Simulation summary

We ran r2SCAN+rVV10 on TaCl5 adsorbed on bare Cu(111) (0.88 nm² cell) and found that its closest Ta···Cu contact, Ta of the molecule to Cu of the surface is 2.52 Å, its closest Cl···Cu contact, Cl of the molecule to Cu of the surface is 2.42 Å, its percentage elongation of the most stretched Ta-Cl bond of the adsorbate is 10 % and its net Bader charge of the adsorbed molecule is -0.60 e.